reconstructed, F-bearing fluorinated wurtzite ZnO(10-10) after substitution of F for O (4.5 O sites per nm², 2 F per site), cell area 1.34 nm² by r²SCAN+rVV10 (remark: a rebuilt layer, which a real surface needn't reach) => number of broken back bonds in the cell 8
the aqueous cleavage of the Si-O bond of Si(CH3)2(OH)-OSiH3 (a cluster model of a low-k organosilicate) by H2F3⁻, 3 further explicit waters, etchant at 1 mol/L, associative path by ωB97M-V/SMD//B3LYP-D4 (remark: this method missed its lab check) => gas-phase electronic part of the Gibbs energy barrier at 25 °C -27.7 kJ/mol, continuum solvation part of the Gibbs energy barrier at 25 °C 34.6 kJ/mol, zero-point part of the Gibbs energy barrier at 25 °C 10.9 kJ/mol, thermal enthalpy part of the Gibbs energy barrier at 25 °C -1.3 kJ/mol, entropic (-TΔS) part of the Gibbs energy barrier at 25 °C 57.0 kJ/mol